DFT results

According to PET-OMAD-S (machine-learned potential), orthorhombic Na3PS2Se2 [Fmm2, #42] has a K_0 of 22 GPa.
According to PBEsol, B3NP2 [Imm2] has a hole effective mass (harmonic mean over directions) of 0.282 m_0, a G_VRH of 190.1 GPa, a Hill-averaged Young's modulus of 436.9 GPa, a Poisson's ratio (Hill) of 0.149 and a Vickers hardness H_V from an empirical formula of 28.70 GPa.
According to PBEsol+D3(BJ), trigonal ZnHgCdSe3 [P3m1, #156] has a calculated band gap of 0.00 eV.
At the GFN1-xTB (tight binding) level, orthorhombic Ga4N3Sb [Amm2, #38] (remark: without LO-TO splitting) shows a highest phonon wavenumber at q = 0 (without LO–TO splitting) of 435 cm⁻¹.
At the BLYP level, trigonal Al3CuNi [P3m1, #156] shows an E_f of -0.49 eV per atom.
At the PBE level, monoclinic ZrHf2GeO8 [P2, #3] shows a mass density of 6.663 g/cm^3, an average nearest-neighbor distance of 1.994 angstrom, a unit-cell parameter a of 5.562 angstrom, a lattice parameter b of 5.572 angstrom, a lattice parameter c of 5.907 angstrom and a β angle of the conventional unit cell of 118.0 degrees.
According to GFN1-xTB (tight binding), rhombohedral Ga3ScO6 [R3, #146] has a K_0 of 127 GPa.
According to PBEsol, LaScTa2O8 [Cm] has a shortest center-to-vertex distance in the Ta coordination polyhedron of 1.836 angstrom and a longest center-to-vertex distance in the Ta coordination polyhedron of 2.151 angstrom.